Q: What does ωB97M-V//r²SCAN+rVV10 give for the reaction Hf(NMe2)4 → HfC8H24N4(H)* (in which the surface's O-H bond parts, with what it took from the surface in brackets; Hf(NMe2)4 = tetrakis(dimethylamido)hafnium) at a full inhibitor layer of 1-hexyne (bound by BuCCH + OH* → C6H9* + H2O; 5.0 per nm²), less one molecule per cell, on a-HfO2 (6.7 OH/nm²) (1.19 nm² supercell) (remark: not checked against measurements; one patch of a glass that a learned potential made)?
A: The energy change of reaction from isolated reactants to adsorbed products is -1.34 eV.